Simulation summary

* 4H-CSi, S_C-C_Si associate, ground-state configuration in each charge state: r2SCAN meta-GGA (remark: not checked against measurements) minimum principal component of the elastic dipole tensor, charge state +1, Fermi level at the valence band maximum (positive for expansion) -5.8 eV, elastic dipole tensor, middle principal component, q = +1, EF at VBM, positive if the defect expands the lattice -0.4 eV, largest principal value of the elastic dipole tensor in charge state +1 with the Fermi level at the VBM (positive for lattice expansion) 15.1 eV
* sapphire (Al2O3), Mg_Al-Ca_Al associate, ground-state configuration in each charge state: DD-r²SCAN (remark: the pair may not be bound; not checked against measurements) minimum principal component of the elastic dipole tensor, charge state -2, Fermi level at the valence band maximum (positive for expansion) 11.8 eV, elastic dipole tensor, middle principal component, q = -2, EF at VBM, positive if the defect expands the lattice 38.9 eV, largest principal value of the elastic dipole tensor in charge state -2 with the Fermi level at the VBM (positive for lattice expansion) 40.9 eV
* cubic BAs [F-43m], As on B's site next to As on B's site, in its lowest form at each charge: HSEsol (remark: the spin is unsure; the pair may not be bound; not checked against measurements) minimum principal component of the elastic dipole tensor, charge state +2, Fermi level at the valence band maximum (positive for expansion) 27.6 eV, elastic dipole tensor, middle principal component, q = +2, EF at VBM, positive if the defect expands the lattice 30.4 eV, largest principal value of the elastic dipole tensor in charge state +2 with the Fermi level at the VBM (positive for lattice expansion) 37.3 eV
* hexagonal GaN, N_i-Ge_Ga associate, ground-state configuration in each charge state: HSE06 hybrid DFT (remark: not checked against measurements) lowest eigenvalue of the elastic dipole tensor in charge state 0 (positive for lattice expansion) 8.9 eV, intermediate eigenvalue of the elastic dipole tensor in charge state 0 (positive for lattice expansion) 10.5 eV, largest eigenvalue of the defect force-dipole tensor at charge 0 (positive when the defect expands the lattice) 21.4 eV
* alpha-quartz O2Si, Cu_i-Ga_Si associate, ground-state configuration in each charge state: DD-r²SCAN (remark: not checked against measurements) lowest eigenvalue of the elastic dipole tensor in charge state 0 (positive for lattice expansion) 2.7 eV, intermediate eigenvalue of the elastic dipole tensor in charge state 0 (positive for lattice expansion) 4.0 eV, largest eigenvalue of the defect force-dipole tensor at charge 0 (positive when the defect expands the lattice) 7.6 eV
* beta-Si3N4 [P63/m], Hf on Si's site next to Hf on Si's site, in its lowest form at each charge: HSE06 hybrid DFT (remark: not checked against measurements) minimum principal component of the elastic dipole tensor, charge state -2, Fermi level at the valence band maximum (positive for expansion) 26.5 eV, elastic dipole tensor, middle principal component, q = -2, EF at VBM, positive if the defect expands the lattice 39.9 eV, largest principal value of the elastic dipole tensor in charge state -2 with the Fermi level at the VBM (positive for lattice expansion) 50.4 eV
* baddeleyite-type HfO2, Ta_Hf-Al_Hf associate, ground-state configuration in each charge state: DD-r²SCAN (remark: the supercell may bias an open shell's anisotropy; not checked against measurements) minimum principal component of the elastic dipole tensor, charge state -1, Fermi level at the valence band maximum (positive for expansion) -21.8 eV, elastic dipole tensor, middle principal component, q = -1, EF at VBM, positive if the defect expands the lattice -4.2 eV, largest principal value of the elastic dipole tensor in charge state -1 with the Fermi level at the VBM (positive for lattice expansion) -2.1 eV
* monoclinic Ga2O3, Li_i-Ca_Ga associate, ground-state configuration in each charge state: HSE06 hybrid DFT (remark: not checked against measurements) lowest eigenvalue of the elastic dipole tensor in charge state 0 (positive for lattice expansion) 12.4 eV, intermediate eigenvalue of the elastic dipole tensor in charge state 0 (positive for lattice expansion) 21.2 eV, largest eigenvalue of the defect force-dipole tensor at charge 0 (positive when the defect expands the lattice) 25.9 eV
* zincite (OZn), Os_Zn, ground-state configuration in each charge state: HSE06 hybrid DFT (remark: the spin is unsure; not checked against measurements) minimum principal component of the elastic dipole tensor, charge state +1, Fermi level at the valence band maximum (positive for expansion) 3.6 eV, elastic dipole tensor, middle principal component, q = +1, EF at VBM, positive if the defect expands the lattice 7.8 eV, largest principal value of the elastic dipole tensor in charge state +1 with the Fermi level at the VBM (positive for lattice expansion) 13.5 eV
* diamond cubic Si [Fd-3m], Au on Si's site next to interstitial Fe, in its lowest form at each charge: r2SCAN meta-GGA (remark: the spin is unsure) minimum principal component of the elastic dipole tensor, charge state -1, Fermi level at the valence band maximum (positive for expansion) 2.0 eV, elastic dipole tensor, middle principal component, q = -1, EF at VBM, positive if the defect expands the lattice 4.3 eV, largest principal value of the elastic dipole tensor in charge state -1 with the Fermi level at the VBM (positive for lattice expansion) 5.4 eV
* ordered Hf0.5Zr0.5O2 [Pc], H_i-Ga_Hf associate, ordered alloy, ground-state structure in each charge state: HSE06 hybrid DFT (remark: not checked against measurements) minimum principal component of the elastic dipole tensor, charge state -2, Fermi level at the valence band maximum (positive for expansion) 0.3 eV, elastic dipole tensor, middle principal component, q = -2, EF at VBM, positive if the defect expands the lattice 4.9 eV, largest principal value of the elastic dipole tensor in charge state -2 with the Fermi level at the VBM (positive for lattice expansion) 8.7 eV
* 2H-AlN, Ca_Al-Ca_Al associate, ground-state configuration in each charge state: r2SCAN meta-GGA (remark: not checked against measurements) minimum principal component of the elastic dipole tensor, charge state -1, Fermi level at the valence band maximum (positive for expansion) 18.1 eV, elastic dipole tensor, middle principal component, q = -1, EF at VBM, positive if the defect expands the lattice 39.9 eV, largest principal value of the elastic dipole tensor in charge state -1 with the Fermi level at the VBM (positive for lattice expansion) 41.1 eV
* sinoite (N2OSi2), F_O-F_O associate, ground-state configuration in each charge state: r2SCAN meta-GGA (remark: the pair may not be bound; not checked against measurements) minimum principal component of the elastic dipole tensor, charge state -2, Fermi level at the valence band maximum (positive for expansion) -19.2 eV, elastic dipole tensor, middle principal component, q = -2, EF at VBM, positive if the defect expands the lattice -1.9 eV, largest principal value of the elastic dipole tensor in charge state -2 with the Fermi level at the VBM (positive for lattice expansion) 2.1 eV
* CuAu-I ordered InGaAs2 [P-4m2], Pt on Ga's site, an ordered alloy, in its lowest form at each charge: r2SCAN meta-GGA (remark: not checked against measurements) minimum principal component of the elastic dipole tensor, charge state -1, Fermi level at the valence band maximum (positive for expansion) -6.0 eV, elastic dipole tensor, middle principal component, q = -1, EF at VBM, positive if the defect expands the lattice 1.2 eV, largest principal value of the elastic dipole tensor in charge state -1 with the Fermi level at the VBM (positive for lattice expansion) 1.2 eV
* monoclinic O2Zr, Ti_Zr-C_O associate, ground-state configuration in each charge state: DD-r²SCAN (remark: not checked against measurements) minimum principal component of the elastic dipole tensor, charge state +4, Fermi level at the valence band maximum (positive for expansion) -1.4 eV, elastic dipole tensor, middle principal component, q = +4, EF at VBM, positive if the defect expands the lattice 15.3 eV, largest principal value of the elastic dipole tensor in charge state +4 with the Fermi level at the VBM (positive for lattice expansion) 19.1 eV
* diamond-cubic Ge [Fd-3m], Ga on Ge's site next to N on Ge's site, in its lowest form at each charge: r2SCAN meta-GGA minimum principal component of the elastic dipole tensor, charge state -1, Fermi level at the valence band maximum (positive for expansion) -11.3 eV, elastic dipole tensor, middle principal component, q = -1, EF at VBM, positive if the defect expands the lattice -8.9 eV, largest principal value of the elastic dipole tensor in charge state -1 with the Fermi level at the VBM (positive for lattice expansion) -8.9 eV
* rhombohedral AlLaO3 [R-3c], Ga_i, most stable configuration on the diffusion path: HSE06 hybrid DFT (remark: rough, as the host's stress is far from linear; a rival form or path lies close; not checked against measurements) minimum principal component of the elastic dipole tensor, charge state +3, Fermi level at the valence band maximum (positive for expansion) 17.2 eV, elastic dipole tensor, middle principal component, q = +3, EF at VBM, positive if the defect expands the lattice 20.1 eV, largest principal value of the elastic dipole tensor in charge state +3 with the Fermi level at the VBM (positive for lattice expansion) 42.0 eV
* sphalerite (SZn), Cr_Zn, ground-state configuration in each charge state: HSE06 hybrid DFT (remark: not checked against measurements) minimum principal component of the elastic dipole tensor, charge state +1, Fermi level at the valence band maximum (positive for expansion) 0.1 eV, elastic dipole tensor, middle principal component, q = +1, EF at VBM, positive if the defect expands the lattice 0.4 eV, largest principal value of the elastic dipole tensor in charge state +1 with the Fermi level at the VBM (positive for lattice expansion) 4.5 eV
* cubic AsGa, Sn_Ga-S_As associate, ground-state configuration in each charge state: DD-r²SCAN (remark: the pair may not be bound) minimum principal component of the elastic dipole tensor, charge state +2, Fermi level at the valence band maximum (positive for expansion) 5.4 eV, elastic dipole tensor, middle principal component, q = +2, EF at VBM, positive if the defect expands the lattice 5.7 eV, largest principal value of the elastic dipole tensor in charge state +2 with the Fermi level at the VBM (positive for lattice expansion) 5.7 eV